Computed values

L12 Pd3Fe (space group Pm-3m), (111) surface, 4.4 Å film by SevenNet-l3i5 (machine-learned potential) -> E$_{surf}$ 1.3 J m⁻²
rock-salt lanthanum arsenide by PBE (remark: doubtful) -> D(E) averaged from about 0.2 eV below to about 0.2 eV above E$_F$ 0.086 states/eV per atom
KLaTi$_2$O$_6$ (space group I$\bar{4}$2m, #121) by vdW-DF-cx (remark: doubtful) -> CBM effective mass 1.03 m₀
MgCd$_3$O$_4$ (space group Cmc2$_1$, #36) by PBEsol -> CBM effective mass 0.12 m₀
aluminum monoxycarbide (space group P$\bar{6}$m2, #187) by MACE-MPA-0+D3(BJ) (machine-learned potential) -> V/N 11 A^3/atom
GeC$_7$ (space group P$\bar{4}$3m, #215), neutral vacancy on the C sublattice (next to 3 C and 1 Ge), 32-atom cell, Ge-rich by LDA (remark: doubtful) -> defect formation energy 0.2 eV
diamond-cubic Ge (space group Fd-3m) by GFN1-xTB (tight binding) -> K$_0$ 70 GPa; vs lab value: bulk modulus 77 GPa (298 K)
Mo$_2$SSe$_3$ (space group P3m1, #156), neutral antisite S on the Se sublattice (site 1 of 3), 24-atom cell, from the pure elements by MS2 (remark: doubtful: it includes the strain energy of another functional's geometry) -> defect formation energy -0.4 eV
WPdSi (space group Pnma), (001) surface, 11.2 Å film by PBE -> mean distance to the closest neighbouring atom 2.463 Å, extent of the slab's atomic coordinates along the surface normal 9.894 Å, minimum nearest-neighbour distance 2.369 Å
PdNi2 (space group P-3m1), (10-10) surface, 9.1 Å film by PBE -> WF 4.8 eV
Al3As2PO12 (space group C2) by r2SCAN (remark: doubtful: it includes the strain energy of another functional's geometry) -> formation energy -2.4 eV/atom
Pd$_3$In (space group Pm$\bar{3}$m, #221), (111) face, 6.8 Å film by r2SCAN (remark: doubtful: it includes the strain energy of another functional's geometry) -> E$_{surf}$ 1.2 J m⁻²
Ba$_2$SrTi$_3$O$_9$ (space group Amm2, #38), N substitutional on O (site 3 of 5), 11.1% N by PBE -> calculated largest E$_g$ near the Fermi energy 0.658 eV, calculated ε(lowest unoccupied) − ε(highest occupied) 0.301 eV
HfSTe (space group P6$_3$mc, #186), ultrathin sheet, 4 layers by PBE+D3(BJ) (remark: doubtful) -> D(E) averaged from about 0.2 eV below to about 0.2 eV above E$_F$ 0.295 states/eV per atom
chalcopyrite AGS (space group I$\bar{4}$2d, #122), (110) face, 7.9 Å film by HSE06@PBE -> IP 6.7 eV
Si2GeSn (space group Pm), Pb substituting for Sn (next to 3 Ge and 1 Si), under +1.5% of biaxial strain in the (010) plane ({11-20} on the underlying hexagonal axes), 25% Pb by PBE -> a 7.239 Å, length of lattice vector b 4.112 Å, length of lattice vector c 7.274 Å, average distance from the dopant site to its 4 nearest neighbors 2.666 Å, change in cell volume per atom 0.455 %
GaAl$_2$As$_3$ (space group Imm2, #44) by PBEsol -> formation energy -0.4 eV/atom
SnGe$_5$C$_6$ (space group Cm, #8) by r2SCAN -> CBM effective mass 0.32 m₀
α-quartz BeF2 (space group P3121), Li substituting for Be, 16.7% Li by r2SCANh -> calculated largest E$_g$ near the Fermi energy 8.186 eV, calculated ε(lowest unoccupied) − ε(highest occupied) 0.000 eV, total magnetization of the cell 1 μ_B, largest local magnetic moment (spin contribution) 0.225 μ_B
MnNbP$_2$ (space group P$\bar{3}$m1, #164) by PBE -> V/N 14 A^3/atom
Sn4PbS3Te2 (space group R3m), (11-20) surface, 8.6 Å film by r2SCAN -> E$_{vac}$ − E$_{CBM}$ 3.6 eV
In$_2$Ga$_2$SSe$_3$ (space group P3m1, #156) by vdW-DF-cx (remark: doubtful: it includes the strain energy of another functional's geometry) -> formation energy -0.6 eV/atom
Al3In3P5As (space group P1) by PBE -> calculated band gap 1.4 eV
InGa$_3$Te$_4$ (space group P3m1, #156), Cl substitutional on Te (site 2 of 4), 25% Cl by PBE+D3(BJ) -> a 4.191 Å, length of lattice vector c 16.32 Å, average distance from the dopant site to its 3 nearest neighbors 2.592 Å, change in cell volume per atom -0.002 %
In$_4$NPAs$_2$ (space group R3m, #160), (11$\bar{2}$0) face, 4.1 Å film by PBEsol -> E$_{vac}$ − E$_{CBM}$ 3.8 eV
GeSi$_2$N$_4$ (space group I$\bar{4}$2d, #122), neutral vacancy on the Si sublattice, 28-atom cell by PBE -> total magnetization of the cell 4 μ_B
GaBAsSb (space group R3m) by PBEsol -> hole effective mass m$_h$* harmonically averaged over directions 0.148 m₀, modulus of rigidity (Hill average) 57.30 GPa, VRH Young's modulus 139.9 GPa, elastic constant C$_{11}$ 167.2 GPa, elastic constant C$_{12}$ 42.59 GPa
3R-WS2 (space group R3m), sheet, 2 layers by PBE (remark: doubtful) -> E$_{vac}$ − E$_{CBM}$ 3.8 eV
Hf2ZrTiWN5 (space group Imm2) by r2SCAN+rVV10 -> D(E) averaged from about 0.4 eV below to about 0.4 eV above E$_F$ 0.388 states/eV per atom
InGa$_3$Se$_3$S (space group P3m1, #156) by PBE+D3(BJ) -> a 3.784 Å, length of lattice vector c 16.03 Å
D022 tantalum trialuminide, (100) face, 3.8 Å film by LDA (remark: doubtful: it includes the strain energy of another functional's geometry) -> E$_{surf}$ 2.3 J m⁻²
LaZnPO (space group P4/nmm, #129), neutral vacancy on the O sublattice, under -2.4% of biaxial strain in the (001) plane (on the ordered crystal's own axes), 32-atom cell by WC (remark: doubtful) -> total magnetization of the cell 0.425 μ_B, largest local magnetic moment (spin contribution) 0.092 μ_B